Simulation summary

We ran GFN1-xTB (tight binding) on ordered Si0.5Ge0.5 (#11) (+1% biaxial strain in the (001) plane) (remark: doubtful: the gap is so narrow that the bands may be inverted) and found that its mean electron mass is 0.20 electron masses.
When Ga2PbH2 (#164) is calculated with PET-OMat-S (machine-learned potential), the energy of formation is 0.2 eV per atom.
We ran PBEsol on SnZnCdGeO6 (#146) and found that its mean electron mass is 0.19 electron masses.
When wurtzite InAs (P63mc) is calculated with GFN1-xTB (tight binding), the elastic constant C44 is 11.36 GPa.
We ran r2SCAN on ordered Ge0.5Si0.5O2 (#31) (+3% shear strain between [001] and [100]) and found that its mean electron mass is 0.40 electron masses.
We ran PBEsol on a two-dimensional crystal of In3Se2S (remark: doubtful) and found that its hole mass (harmonic mean over directions) is 7.656 m_e.
We ran PBE on AlIn5Cu3 (#156) and found that its density of states within about 0.2 eV of the Fermi level is 0.326 states/eV per atom.
We ran MACE-MPA-0 (machine-learned potential) on GaNi2As (#26) (-1% biaxial strain in the (001) plane) and found that its volume is 14 Å³ per atom.